Simulation summary

We ran ωB97M-V without VV10//ωB97X-D3(BJ) on gaseous SiEt3Cl (name: chlorotriethylsilane) (remark: not checked against measurements) and found that its mean static electronic polarizability volume α′ is 16.8 Å³.

When the gas-phase ion-pair formation e⁻ + SiMe3F → SiMe2F⁺ + CH3⁻ + e⁻ is calculated with B2GP-PLYP-D3(BJ)//ωB97X-D3(BJ) (remark: not checked against measurements), the thermochemical threshold E$_{th}$(0 K) is 10.72 eV.

When the initial uptake of (ethylcyclopentadienyl)(pyrrolyl)ruthenium with no inhibitor on clean (0001) surface of cobalt in comparison with amorphous SiO$_2$ bearing 4.1 OH per square nanometer (precursor pressure of 10 Pa) is calculated with transition-state theory on optB88-vdW//r2SCAN+rVV10 (no better than guessing on published processes) (remark: r2SCAN+rVV10 missed its lab check on sticking probabilities; first steps on ideal surfaces, not a film's selectivity; one patch of a glass that a learned potential made; the limits are for a further step that takes 1 s or no time; the slab has a lower form; this approach missed its lab check on selectivity; uptake on Co(0001) may be too high; uptake on SiO2 is rough), the lower bound on the base-10 logarithm of the uptake rate on Co(0001) relative to SiO$_2$ at 250 °C is 0.0 and the log10(uptake rate on Co(0001) / uptake rate on SiO$_2$) at 250 °C, upper limit is 2.4.

We ran optB88-vdW//rev-vdW-DF2 on Co(cyclo[CCHCHCHCH]) adsorbed on Si-terminated CoSi2(111) (remark: the same calculation in rev-vdW-DF2 missed its lab check) and found that its formation energy relative to Co(s), CH$_4$(g) and H$_2$(g) is 5.02 eV.

We ran ωB97M-V//r2SCAN+rVV10 on the reaction O-H* + (O)2AlCl* → (O)3Al* + HCl (later ligand exchange; following O-H* + AlCl3 → O-AlCl2* + HCl and then O-H* + O-AlCl2* → (O)2AlCl* + HCl; the grafted Al is bonded to two O and one OH of the surface) on hydroxylated α-Al$_2$O$_3$(0001) surface (15.3 bridging OH nm⁻²) (lateral cell area of 1.37 nm²) (remark: not checked against measurements) and found that its reaction energy to the separated products is 2.11 eV.

We ran a collision-limit estimate on ωB97M(2)//PBE0-D3(BJ) on the gas-phase reaction ZrCl(NMe2)3 → ZrCl(NMe2)2 + NMe2 (remark: not checked against measurements) and found that its log10(k∞,max/s⁻¹) at 200 °C is -22.0, its log10(k∞,max/s⁻¹) at 300 °C is -14.7 and its log10(k∞,max/s⁻¹) at 400 °C is -9.5.

When polar orthorhombic (Pca21) ZrO2 with Ge on 12.5% of the cation sites, with the dopants clustered on neighbouring sites (stress-free, Zr28Ge4O64 cell, single domain, axis 1 the long one and 3 along the polarization as counted from fluorite) is calculated with PBEsol (remark: not checked against measurements), the stiffness coefficient C11 is 302 GPa, the stiffness coefficient C22 is 364 GPa, the stiffness coefficient C33 is 362 GPa, the stiffness coefficient C23 is 131 GPa, the stiffness coefficient C13 is 96 GPa and the stiffness coefficient C12 is 129 GPa.

When the reaction O-SiH2(NEt2)* → O-SiH3* + EtN=CHMe (β-hydride elimination; following O-H* + SiH2(NEt2)2 → O-SiH2(NEt2)* + HNEt2; the grafted Si is bonded to one O of the surface) on hydroxylated α-cristobalite SiO$_2$(101) with 4.9 single silanols per nm² (lateral cell area of 1.63 nm²) is calculated with transition-state theory on rev-vdW-DF2//r2SCAN+rVV10 (remark: not checked against measurements; a lower path may exist), the log₁₀ of the first-order rate constant for barrier crossing at 100 °C, in s⁻¹ is -20.7, the log₁₀ of the first-order rate constant for barrier crossing at 200 °C, in s⁻¹ is -13.7, the log₁₀ of the first-order rate constant for barrier crossing at 300 °C, in s⁻¹ is -9.1 and the log₁₀ of the first-order rate constant for barrier crossing at 400 °C, in s⁻¹ is -5.8.